DFT results

WTe2 (tungsten(IV) telluride), neutral antisite Te on the W sublattice (Te(W)) in a sheet, 36 atoms/cell
functional: DFT-HSE06
valence band maximum below the vacuum level: 4.76 eV

orthorhombic HfGeO4 (hafnium germanate) [Cmmm, orthorhombic], (100) surface, 13.1 Å thick
functional: HSE06@PBE
valence band maximum below the vacuum level: 9.15 eV

monoclinic Pb3Se2Te(010) surface [P2_1/m, monoclinic], 8.8 Å thick
functional: DFT-PBE
valence band maximum below the vacuum level: 4.62 eV

SrZrO3 [Pnma], (001) surface, 11.5 Å film
functional: DFT-PBE
valence band maximum below the vacuum level: 5.44 eV